Within PBE, L11 PtCu (R-3m) is found to have a formation energy of -0.16 eV/atom.
Within PBEsol, C6 Nb1 Ta5 (C2/m) is found to have a formation energy of -0.67 eV/atom.
Sb2 Se2 Te1 (R-3m) was studied in r2SCAN+D3(BJ), where its formation energy equals -0.20 eV/atom.
Within r2SCAN, B1 In1 P2 (R3m) is found to have a formation energy of 0.07 eV/atom.
A 2D form of Bi3 Sb1 Se4 Te2 was studied in PBE, where its formation energy equals -0.27 eV/atom.
Al4 As1 O16 P3 (I-4) was studied in PBEsol (remark: doubtful: it includes the strain energy of another functional's geometry), where its formation energy equals -2.55 eV/atom.
Within PBEsol, Cs4AgAu3O4 (Fmm2) is found to have a formation energy of -0.84 eV/atom.
Al2 N1 P1 (R-3m) was studied in MACE-MPA-0 (machine-learned potential), where its formation energy equals -0.51 eV/atom.
CdHgZnS3 (P3m1) was studied in PBE, where its formation energy equals -0.49 eV/atom.
Pb3S2Se (P-3m1) was studied in PBEsol, where its formation energy equals -0.55 eV/atom.
Within r2SCAN, ordered Ga0.2Al0.8N (Imm2) (remark: doubtful: it includes the strain energy of another functional's geometry) is found to have a formation energy of -1.39 eV/atom.
Within PBEsol+D3(BJ), NaInTe2 (I4/mcm) (remark: doubtful: it includes the strain energy of another functional's geometry) is found to have a formation energy of -0.57 eV/atom.
Within PBEsol, ordered AlAs0.75P0.25 (P-43m) is found to have a formation energy of -0.47 eV/atom.
Within PBE+D3(BJ), a 2D form of Ga3 Se1 Te2 (Cm) (1L nanosheet) is found to have a formation energy of -0.30 eV/atom.
Within r2SCAN+rVV10, As1 Cl1 Ti1 (P3m1) is found to have a formation energy of -1.13 eV/atom.
Within PBE+D3, S2 Se3 Te1 Zn6 (C2) is found to have a formation energy of -0.74 eV/atom.
C2 Si1 W1 (R3m) was studied in PBEsol, where its formation energy equals 0.31 eV/atom.
Sb6SSe2Te6 (Cm) was studied in SevenNet-l3i5+D3(BJ) (machine-learned potential), where its formation energy equals -0.18 eV/atom.
Within PBE, C11b WSi2 is found to have a formation energy of -0.33 eV/atom. When it is measured, the formation enthalpy is -22.168 kcal/mol, or -0.32043 eV/atom (298 K).
La3YAl4O12 (Im-3m) was studied in SevenNet-0+D3(BJ) (machine-learned potential), where its formation energy equals -3.43 eV/atom.
Within PET-OMat-S (machine-learned potential), ordered W0.5Mo0.5Sb (P-6m2) is found to have a formation energy of 0.50 eV/atom.
Within PBEsol, ordered Mg0.25Zn0.625Cd0.125O (Pm) is found to have a formation energy of -1.71 eV/atom.
Fe8 Mo2 Ti1 W1 (P3m1) was studied in PET-OMat-S (machine-learned potential), where its formation energy equals -0.08 eV/atom.
Within PET-OMAD-S (machine-learned potential), ordered Sn0.25Ge0.75S1.5Se0.5 (R-3m) is found to have a formation energy of -0.29 eV/atom.